Calculated properties

crystal  case  method  remark  result
amorphous Ga2O3  Ga atom (neighbours O at 1.83, 1.88, 1.89 and 1.89 Å; H at 2.19 Å; nearest metal Ga at 2.82 Å; 2.07 Å from the defect) at an O vacancy holding one H (charge 0; as H on metal; the missing O was bonded to 3 Ga; nearest metals Ga at 1.9 Å, Ga at 2.1 Å, Ga at 2.1 Å, Ga at 3.1 Å and Ga at 3.6 Å)  DFT (r2SCAN)  a learned potential made the glass; this form is never the stable one in HSE06  site-projected s spin magnetisation (PAW sphere) 0.014 electrons; atomic p spin population (PAW sphere) 0.008 electrons; nd↑ − nd↓ in the atom's PAW sphere 0.000 electrons
aqueous cleavage of the Si-C bond of SiF3-C≡CH (a cluster model of a low-k film, as made or after a plasma) by OH⁻  3 further explicit waters, etchant at 1 mol/L, associative path  r2SCAN-D4/SMD//B3LYP-D4  this method missed its lab check  largest free energy barrier at 25 °C measured from the reactants or any preceding minimum 79.1 kJ mol⁻¹; base-10 logarithm of the per-bond Eyring rate in s⁻¹ at 25 °C and an etchant concentration of 1 mol L⁻¹ -1.1
fluorinated hexagonal La₂O₃(0001) model with F, restructured, after 2.5 O per nm² were each replaced by 2 F  reaction O(surface) + F2(g) → 2 F(surface) + 1/2 O2(g), 1.20 nm² cell  rev-vdW-DF2//r2SCAN+rVV10  not checked against measurements; a rebuilt layer, which a real surface needn't reach  avg. reaction energy, zero to current coverage -5.05 eV
a shorted capacitor of tetragonal (P42/nmc) HfO2 (100) between Ir(110) electrodes  8 cation planes thick, clamped to the polar phase's lattice, pseudocubic indices, fourfold axis in the plane along the polar phase's long axis, fcc Ir strained to fit the film, abrupt single-domain model  r2SCAN+rVV10  not checked against measurements  electrode ε2 (lower principal value, matched to film, tensile +) -4.0 %; first principal strain ε1 of the electrode lattice-matched to the film (tension positive) -2.3 %